First-principles data

| compound | functional | remark | thermochemical threshold E$_{th}$(0 K) [eV] |
|---|---|---|---|
| the gas-phase dissociative ionization e⁻ + MoCpH(CO)2 → MoH(CO)2⁺ + Cp + 2 e⁻ | PBE0-D3(BJ)//ωB97X-D3(BJ) | not checked against measurements; a ground state's spin is unsure | 11.75 |
| gas-phase dissociative electron attachment e⁻ + Hf(SiMe3)Cl3 → Hf(SiMe3)Cl2 + Cl⁻ | B2GP-PLYP-D3(BJ)//ωB97X-D3(BJ) | not checked against measurements | 2.07 |
| gas-phase ion-pair formation e⁻ + RuCpH(CO)2 → RuCpH(CO)⁻ + CO⁺ + e⁻ | r2SCAN-D4//ωB97X-D3(BJ) | not checked against measurements | 15.00 |
| dissociative (e,2e) reaction of gas-phase Re(O)H leading to neutral ReO and the H⁺ ion | CCSD(T)//ωB97X-D3(BJ) | not checked against measurements; some of this molecule's thresholds have a large triples correction; a ground state's spin is unsure; lacks the spin-orbit correction | 16.65 |
| gas-phase electron-impact dissociative ionization ScBr + e⁻ → Br⁺ + Sc + 2e⁻ | CCSD(T)//ωB97X-D3(BJ) | not checked against measurements; includes a large, rough spin-orbit shift; a ground state's spin is unsure | 15.37 |
| dissociative electron capture by IrCl(PF$_{3}$) in the gas phase giving IrCl + PF$_{3}$⁻ | ωB97M-V//ωB97X-D3(BJ) | not checked against measurements | 2.61 |
| gas-phase dissociative ionization e⁻ + MgCl(NMe2) → Mg(NMe2)⁺ + Cl + 2 e⁻ | ωB97M-V//ωB97X-D3(BJ) | not checked against measurements; a ground state's spin is unsure | 11.75 |
| gas-phase ion-pair formation e⁻ + AlH2(iPr) → AlH2⁻ + iPr⁺ + e⁻ | CCSD(T)//ωB97X-D3(BJ) | not checked against measurements | 9.35 |
| the gas-phase dissociative ionization e⁻ + MoO(OEt) → MoO⁺ + OEt + 2 e⁻ | B2GP-PLYP-D3(BJ)//ωB97X-D3(BJ) | not checked against measurements; a ground state's spin is unsure; a structure keeps a stray imaginary mode | 12.05 |
| the gas-phase dissociative electron attachment e⁻ + AlClBr2 → AlClBr + Br⁻ | PBE0-D3(BJ)//ωB97X-D3(BJ) | not checked against measurements | 0.85 |
| the gas-phase ion-pair formation e⁻ + LuF3 → LuF2⁺ + F⁻ + e⁻ | B2GP-PLYP-D3(BJ)//ωB97X-D3(BJ) | not checked against measurements | 10.08 |
| reaction BrF$_{2}$(g) + e⁻ → BrF⁺(g) + F⁻(g) + e⁻ | ωB97M-V//ωB97X-D3(BJ) | not checked against measurements | 9.52 |